DFT results

According to r2SCAN, orthorhombic Y5Ni2Se2 in Cmce has a theoretical bandgap of 0.00 eV. According to HSE06, Ba2ZnP2 in Ibam has a theoretical bandgap of 1.21 eV. According to HSE06, K2NaPuO5 in Immm has a theoretical bandgap of 3.19 eV. At the HSE06 level, monoclinic C9H16O5 in P21 shows a theoretical bandgap of 7.27 eV. According to r2SCAN+rVV10, hexagonal K3Rh2Cl9 in P63/mmc has a theoretical bandgap of 1.61 eV. At the HSE06 level, KY(SeO3)2 in Pnma shows a theoretical bandgap of 5.71 eV. According to HSE06, tetragonal La2Cu4ZnSi3 in P-4m2 has a theoretical bandgap of 0.00 eV. According to HSE06, monoclinic Tl3ErI6 in C2 (remark: 4f levels left out) has a theoretical bandgap of 3.24 eV. According to HSE06, orthorhombic ordered TiI0.5Cl1.5 in Pmn21 has a theoretical bandgap of 2.61 eV. At the r2SCAN level, tetragonal Pd3PtSe4 in P42/m shows a theoretical bandgap of 0.00 eV. According to r2SCAN, orthorhombic CrRh3Ga2 in Cmmm has a theoretical bandgap of 0.00 eV. According to HSE06, AuCdSb in F-43m has a theoretical bandgap of 0.00 eV.